Simulation summary

Calculations on interstitial Cu in monoclinic HfO2 in P21/c (charge +2, spin 1/2, about Ci symmetry, nucleus: Cu with 4 O at 1.90 to 1.91 Å and 2 Hf at 2.55 Å, part of the defect and with the most spin) with HSE (remark: transition-metal guests' couplings missed their lab check; much of the isotropic part may be the PAW potential's error; the orbital term is left out, and may be large) yield a principal ⁶³Cu hyperfine value (smallest in size) of -117 MHz, a principal ⁶³Cu hyperfine value (middle in size) of -118 MHz, a principal ⁶³Cu hyperfine value (largest in size) of -891 MHz and a core-polarization part of the isotropic ⁶³Cu hyperfine coupling of -192 MHz.
With HSE, we obtain for substitutional Cu in diamond (carbon) (charge -2, spin 1/2, about Cs symmetry, nucleus: Cu with 6 C at 1.78 to 2.49 Å, part of the defect and with the most spin) (remark: transition-metal guests' couplings missed their lab check; much of the isotropic part may be the PAW potential's error; the orbital term is left out, and may be large) a principal ⁶³Cu hyperfine value (smallest in size) of -257 MHz, a principal ⁶³Cu hyperfine value (middle in size) of 309 MHz, a principal ⁶³Cu hyperfine value (largest in size) of -347 MHz and a core-polarization part of the isotropic ⁶³Cu hyperfine coupling of -80.2 MHz.
Calculations on a substitutional Cu impurity at the Zr site in m-zirconium dioxide (charge +2, spin 3/2, about C1 symmetry, nucleus: Cu with 4 O at 1.80 to 1.84 Å, part of the defect, 1.84 Å from the atom with the most spin) with HSE (remark: transition-metal guests' couplings missed their lab check; a lower, rearranged state exists; the ground state is unsure) yield a principal ⁶³Cu hyperfine value (smallest in size) of -21.0 MHz, a principal ⁶³Cu hyperfine value (middle in size) of -34.5 MHz, a principal ⁶³Cu hyperfine value (largest in size) of -43.0 MHz and a core-polarization part of the isotropic ⁶³Cu hyperfine coupling of -1.24 MHz.
With HSE, we obtain for a substitutional Cu impurity at the Ga site in wurtzite gallium(III) nitride (charge +1, spin 3/2, about C3v symmetry, nucleus: Cu with 4 N at 1.96 Å, part of the defect and with the most spin) (remark: transition-metal guests' couplings missed their lab check; much of the isotropic part may be the PAW potential's error; the orbital term is left out, and may be large) a principal ⁶³Cu hyperfine value (smallest in size) of -260 MHz, a principal ⁶³Cu hyperfine value (middle in size) of -267 MHz, a principal ⁶³Cu hyperfine value (largest in size) of -267 MHz and a core-polarization part of the isotropic ⁶³Cu hyperfine coupling of -73.4 MHz.
With HSE, we obtain for Cu on Al's site in α-Al2O3 in R-3c (charge +1, spin 1/2, about C1 symmetry, nucleus: Cu with 6 O at 1.86 to 1.99 Å, part of the defect and with the most spin) (remark: transition-metal guests' couplings missed their lab check; much of the isotropic part may be the PAW potential's error; the orbital term is left out, and may be large) a principal ⁶³Cu hyperfine value (smallest in size) of -112 MHz, a principal ⁶³Cu hyperfine value (middle in size) of -216 MHz, a principal ⁶³Cu hyperfine value (largest in size) of -614 MHz and a core-polarization part of the isotropic ⁶³Cu hyperfine coupling of -152 MHz.